Simulation summary

Q: What does DFT-r2SCAN give for a Ga atom (bonded to 5 O; 3.26 Å from the defect) at interstitial H (charge -1; as H on metal; nearest metals Ga at 1.5 Å, Zn at 2.4 Å, Ga at 2.5 Å, Ga at 2.9 Å and Ga at 3.3 Å) in amorphous Ga-Zn mixed oxide with a molar Ga-to-Zn ratio of 2:1 (remark: not checked against measurements; a learned potential made the glass; usually not the lowest form at this charge; without the cell's charged background, about 0.2 eV higher per unit of positive charge; with the core hole its sign may differ)?
A: The initial-state Ga 1s binding-energy shift (relative to its element's mean in the defect-free film) is 0.20 eV and the initial-state Ga 1s binding-energy shift (relative to the same atom without the defect) is -0.05 eV.